First-principles data

compound & theory & remark & shortest Sn-Sn distance [angstrom] \\
\hline
(411) twin boundary in β-tin & r²SCAN & r2SCAN puts another bulk phase lower & 2.95 \\